HSE06-D3(BJ)//r2SCAN+rVV10 run on amorphous Al2O3 with 7.2 OH per nm², reaction HfCpCl3 → Hf(C5H5)Cl2* + Cl* (with one of the surface's OH pulled off it and onto the Hf in the product's settled form; HfCpCl3 = trichloro(cyclopentadienyl)hafnium), 1.11 nm² cell (remark: r2SCAN+rVV10 missed its lab check on barriers; includes a surface proton's move; one patch of a glass that a learned potential made; other bonds change too; the saddle may be that of another motion; the slab has a lower form) finished: activation energy from the adsorbed state = 0.95 eV
r2SCAN+rVV10 run on InMe3 adsorbed on bare monoclinic ZrO2(-111), coverage 0.75 per nm², intact finished: min. d(C–Zr), adsorbate C to surface Zr = 2.76 Å, min. d(In–O), adsorbate In to surface O = 2.18 Å, maximum change in In–C bond length upon adsorption = 0.101 Å
rev-vdW-DF2 run on RhCl2 adsorbed on Rh(111) with an Si precoverage of 15.9 nm⁻², 1.01 nm² cell (remark: this method missed its lab check on clean surfaces; a bond is so stretched that an adsorbate may be little more than its pieces) finished: formation energy E_f with respect to solid rhodium and gaseous HCl and H2 = -1.91 eV, adsorption energy penalty vs. the clean surface (positive = weaker binding) = -0.64 eV
LDA run on P21/c monoclinic ZrO2 with cation-site Y (6.25%) and anion-site F (3.12%), stress-free, one quasi-random Zr30Y2O62F2 cell (remark: not checked against measurements) finished: energy difference from the polar Pca2_1 phase, E − E(Pca2_1) = -31.4 meV per formula unit
LAK on r2SCAN geometries run on amorphous In-Ga-Zn oxide (In:Ga:Zn = 5:1:6), O atom (bonded to 4 In at 2.10 to 2.35 Å), defect-free, quenched sample 4 (remark: such values missed their lab check; a learned potential made the glass) finished: nuclear quadrupole coupling constant C_Q of ¹⁷O = 3.08 MHz
LDA run on wurtzite GaN with Sc on 25% of the cation sites, (0001) film at -1% biaxial strain, one quasi-random Ga36Sc12N48 cell (remark: not checked against measurements) finished: a-axis lattice parameter = 3.206 Å, c-axis length = 5.195 Å
rev-vdW-DF2//r2SCAN+rVV10 run on bare Mo(110), reaction Ru(tmm)(CO)3 → C7H5O3Ru* + H* (by C-H scission; Ru(tmm)(CO)3 = tricarbonyl(trimethylenemethane)ruthenium) at a full inhibitor layer of ethanol (bound by EtOH → C2H5O* + ½ H2; 5.9 per nm²), less one molecule per cell,, 1.54 nm² cell (remark: not checked against measurements; a lower path may exist; the inhibitors move aside, over an unknown barrier; the reference layer relaxed to a lower form; the top may be a constrained point on the way into the layer) finished: transition-state energy relative to the separated reactants = 0.62 eV, change in transition-state energy on inhibition, inhibited minus uninhibited, most favourable site on each surface = 5.23 eV
ωB97M-V without VV10//ωB97X-D3(BJ) run on gaseous TiCpCl2, name: dichloro(cyclopentadienyl)titanium finished: dipole moment = 3.77 D
rev-vdW-DF2 run on solid W(C4H6F3O)4O (C4H6F3O has SMILES CC(C)([O-])C(F)(F)F), molecular crystal, space group C2/c, 2 formula units per primitive cell (remark: this method missed its lab check on differences between like compounds; probably too high, as the crystal has no thermal expansion or disorder; a very soft mode may overstate the entropy and pressure) finished: sublimation entropy ΔS_sub at 298 K and 1 bar = 237 J/(mol K)
LAK ΔSCF on r2SCAN geometries run on amorphous In-Ga-Zn oxide (In:Ga:Zn = 2:1:2), Zn atom (neighbours O at 1.89, 1.91, 1.94 and 2.01 Å; nearest metal Ga at 2.86 Å; 3.48 Å from the defect) at an O vacancy (charge +2; the missing O was bonded to 1 In and 3 Zn; nearest metals Zn at 1.8 Å, Zn at 2.7 Å, In at 3.1 Å, Zn at 3.5 Å and Ga at 3.6 Å) (remark: not checked against measurements; a learned potential made the glass; includes a lasting rearrangement of the glass; without the cell's charged background, about 0.2 eV higher per unit of positive charge) finished: ΔE_B(Zn 2p) with respect to the pristine-film Zn average = -1.02 eV
DD-PBE0 on HSE06 geometries run on beta-gallium sesquioxide (#12), cobalt replacing gallium (Co_Ga), charge -1, spin 3/2, on the Ga site with 6 O at a mean 2.00 Å, about Cs symmetry, nucleus: Co with 6 O at 2.00 to 2.18 Å, part of the defect and with the most spin (remark: transition-metal guests' couplings missed their lab check; the orbital term is left out, and may be large) finished: ⁵⁹Co Fermi contact coupling constant = -172 MHz, ⁵⁹Co dipolar hyperfine term A_dip (A_∥ = A_iso + 2A_dip) = -25.1 MHz
PBE0-D3(BJ)//ωB97X-D3(BJ) run on gaseous InMe2(OAc), name: (acetato)dimethylindium (remark: not checked against measurements) finished: ionization energy without geometry relaxation = 9.45 eV, adiabatic IE = 8.50 eV, EA (adiabatic, to the rearranged anion) = 0.26 eV, anion VDE (rearranged anion structure) = 1.74 eV
HSE06 run on H_i near the SiO2/4H-SiC interface on the polar c-plane faces, 4.6 Å into the 4H-SiC from interface 1, the Si face, (0001), of 4H-SiC against SiO2, bonded to 1 C + 1 Si at charge +1, bonded to 3 Si at charge -1 (remark: one site in one model; a metastable level; its depth differs with its charge; this method missed its lab check; includes rebonding) finished: Franck–Condon level for -1 → 0 above the valence band top of 4H-SiC = 0.43 eV, reorganization energy in the final charge state, q = -1 → 0 = 0.78 eV, ΔQ between the relaxed geometries of charge states 0 and -1 = 5.1 amu^½ Å
transition-state theory on r2SCAN+rVV10 (no better than guessing on published processes) run on clean Ru(0001) vs. amorphous SiO2 with 4.1 OH/nm², initial uptake of (benzene)(1,3-cyclohexadiene)ruthenium after the inhibitor acetylacetone (enol) (100 Pa; a full layer wherever it stays), precursor at 10 Pa (remark: this method missed its lab check on sticking probabilities; first steps on ideal surfaces, not a film's selectivity; one patch of a glass that a learned potential made; the limits are for a further step that takes 1 s or no time; the slab has a lower form; this approach missed its lab check on selectivity; uptake on Ru(0001) may be too high; uptake on SiO2 may be too low) finished: lower limit of log10 r_uptake(Ru(0001)) − log10 r_uptake(SiO2) at 150 °C = -6.2, lower limit of log10 r_uptake(Ru(0001)) − log10 r_uptake(SiO2) at 250 °C = -5.0, lower limit of log10 r_uptake(Ru(0001)) − log10 r_uptake(SiO2) at 350 °C = -4.1, maximum log10 ratio of uptake rates, Ru(0001) over SiO2, at 150 °C (upper bound) = -3.6, maximum log10 ratio of uptake rates, Ru(0001) over SiO2, at 250 °C (upper bound) = -0.2, maximum log10 ratio of uptake rates, Ru(0001) over SiO2, at 350 °C (upper bound) = 2.1
r2SCAN+rVV10 run on bare copper(111), reaction RuCp2 → C10H9Ru* + H* (by C-H scission; RuCp2 = bis(cyclopentadienyl)ruthenium) at a full inhibitor layer of pyridine (bound by pyridine → C5H4N* + ½ H2; 4.7 per nm²), 1.48 nm² cell (remark: not checked against measurements; from a constrained structure, not a true saddle; the inhibitors move aside, over an unknown barrier) finished: transition-state energy relative to the separated reactants = 4.08 eV, activation energy from the adsorbed state = 4.68 eV, change in transition-state energy on inhibition, inhibited minus uninhibited, most favourable site on each surface = 3.85 eV
r2SCAN+rVV10 run on TiN(111), with a full layer of O in the places of the next N, after adsorbing 6.5 Cl per nm², 0.93 nm² cell (remark: a rebuilt layer, which a real surface needn't reach) finished: back-bond scission count per cell = 12